Calculated properties

Au₄Zr (I4/m)
functional: r²SCAN
density ρ: 16.20 g/cm³
energy relative to the most stable decomposition products: 14 meV/atom
cohesive energy (E_coh): 4.30 eV/atom
N(EF): 0.30 per eV per atom

GaO₆Sr₂Ta (I4/m)
functional: r2SCAN+rVV10
CBM effective mass: 1.54 m₀

Be₂F₆LiRb (P1)
functional: r2SCAN+rVV10
remark: without LO-TO splitting
highest Γ-point phonon frequency: 923 cm^-1

As₂CaFeLi (P2₁/c)
functional: GGA-PBEsol
density ρ: 4.34 g/cm³
N(EF): 0.06 per eV per atom

CaHg₂ (P6/mmm)
functional: PBEsol with the coupling to phonons
linear specific heat coefficient: 5.00 mJ/(mol K²)

KP₂Ru₂ (I4/mmm)
functional: r²SCAN
magnetic moment: 0.00 μB per atom

Ca₂NTl₉ (P3̄m1)
functional: r2SCAN+rVV10
mean atomic volume: 26.7 Å3/atom

Cl₂HK (Pnnm)
functional: DD-r2SCANH
calculated energy band gap: 9.35 eV

BHLaRu (P4/nmm)
functional: r²SCAN
heat of formation: -0.60 eV/atom

NbS₆Ta (P1̄)
functional: r2SCAN+rVV10
electron density-of-states effective mass: 1.15 m₀
lightest principal electron mass: 0.28 m₀
heaviest principal electron mass: 3.06 m₀
vertical energy gap from the conduction band edge to the next band up: 0.25 eV
DOS effective mass md* for holes: 5.35 m₀
effective hole mass mh* along the direction of smallest mass: 1.18 m₀

GaYZn (P3̄m1)
functional: r²SCAN
mean atomic volume: 20.1 Å3/atom

Cs2PtS2 (Immm)
functional: r2SCAN+rVV10
mean atomic volume: 28.4 Å3/atom

AsGa₂H₃P₂SeZn (Pm)
functional: HSE
mean atomic volume: 18.8 Å3/atom

BrF₄K (I4/mcm)
functional: HSE
calculated Eg (direct): 5.14 eV

Cu₃Na₃P₂ (R3̄m)
functional: an optimally tuned hybrid with spin-orbit coupling
calculated energy band gap: 0.94 eV

H₄NbSc (P4/mmm)
functional: r²SCAN
magnetic moment: 0.00 μB per atom

BrCr₂ISe₂ (Pmmm)
functional: r2SCAN+rVV10
min(E_non-FM) − EFM: 1 meV per magnetic atom

Cu3Si5P8 (Pmm2)
functional: PBEsol, quasi-harmonic to first order
orientationally averaged linear TEC α at T = 300 K (GGA-PBEsol): 4.4 10⁻⁶/K
linear thermal expansivity α averaged from 300 K to 1000 K using the PBEsol functional: 5.6 10⁻⁶/K
mode-averaged Grüneisen parameter at 300 K calculated with the PBEsol functional: 0.69
thermal pressure coefficient αK_T at 300 K (PBEsol): 1.36 MPa/K

CaSnI4 (P21/m)
functional: HSE
calculated energy band gap: 3.04 eV

F₇Li₇Mn₂O₂ (I4/mmm)
functional: r2SCAN+U
mean atomic volume: 9.0 Å3/atom

Bi₂S₂Te (R3m)
functional: HSE06+D3
calculated energy band gap: 1.08 eV

AsKLi₂ (Pmmn)
functional: GGA-PBE
mean atomic volume: 23.8 Å3/atom

Cl₆EuSnYb (P6̄)
functional: r2SCAN+rVV10
remark: the magnetic order is undecided
magnetic moment: 0.78 μB per atom

NaLiAg2O2 (Ibam)
functional: HSE
calculated energy band gap: 2.13 eV